Computed values

(11-20) In2GaAlN4 surface (space group No. 156), 8.4 Å film
functional: TPSS
electron affinity: 4.43 eV

Sn3Se4S2 (space group No. 2), free-standing 2D crystal, 1 layer
functional: r2SCAN+D3(BJ)
hole effective mass mh* harmonically averaged over directions: 0.432 m_0

(110) half-Heusler YPtBi surface, 11.9 Å film
functional: MACE-MPA-0+D3(BJ) (machine-learned potential)
surface energy per unit area: 1.38 J/m^2

Ti2VCN2 (space group No. 164)
functional: PET-OMAD-S (machine-learned potential)
min. optical phonon freq. at Γ (imag. as negative): 165.3 1/cm

Pd6Ge2Si (space group P-62m), (10-10) surface, 17.4 Å film
functional: PBE
density of states within about 0.2 eV of the Fermi energy: 0.270 states/eV per atom

HfNbSiGeO8 (space group No. 119), nitrogen-for-oxygen substitution (NO) (next to 1 Si), 4.17% N
functional: LDA
density of states within about 0.4 eV of the Fermi energy: 0.225 states/eV per atom

Rb2O6IBr (space group No. 160)
functional: PBEsol+D3(BJ)
formation enthalpy: -1.06 eV per atom

WMoS4 (space group No. 187), chromium-for-molybdenum substitution (CrMo), under +3% of biaxial strain in the (0001) plane, 1 in 4
functional: LDA
remark: doubtful
theoretical energy of the lowest unoccupied state relative to the highest occupied state: 0.082 eV

HfTi2TaSi8 (space group No. 6), neutral titanium antisite on the silicon site (TiSi) (site 6 of 8), 24-atom cell, from the pure elements
functional: PBEsol
energy of formation: 0.34 eV

Ge2SiN4 (space group No. 122), neutral silicon antisite on the germanium site (SiGe), 28-atom cell, from the pure elements
functional: vdW-DF-C09
remark: doubtful: it includes the strain energy of another functional's geometry
energy of formation: -2.67 eV

C54 TiSi2
functional: r2SCAN
remark: doubtful: it includes the strain energy of another functional's geometry
formation enthalpy: -0.52 eV per atom
measured: formation enthalpy -42.9 kcal/mol (orthorhombic)

(100) Sc2Ni2Sn surface (space group No. 127), 10.7 Å film
functional: PBE
vacuum work function: 3.24 eV

MnFe4B2Si (space group No. 140)
functional: PET-OMat-S (machine-learned potential)
cell volume per atom: 9.7 Å³/atom

TaMoS4 (space group No. 164), rhenium-for-tantalum substitution (ReTa), 1 in 6
functional: LDA
density of states within about 0.4 eV of the Fermi energy: 0.254 states/eV per atom

(11-20) InGaN2 surface (space group No. 160), 10.1 Å film
functional: HSE06@PBE
IP: 6.03 eV

Mg6ZnS7 (space group No. 166), aluminum-for-magnesium substitution (AlMg) (site 2 of 3), 5.56% Al
functional: PBEsol
lattice parameter a: 3.649 Å
lattice parameter c: 62.37 Å
average nearest-neighbor distance at the 6-coordinate dopant site: 2.492 Å
volume change per atom: -0.095 %